DFT results

Ag, Pd(Ag) center, 1 in 27 by GGA-PBE (remark: doubtful: the k-mesh, or the interpolation on it, may be too coarse) => D(E) averaged from about 0.4 eV below to about 0.4 eV above E_F 0.326 states/eV per atom
Ir7Pt [P-1], Au substituting for Pt, 1 in 4 by r²SCAN => D(E) averaged from about 0.4 eV below to about 0.4 eV above E_F 0.994 states/eV per atom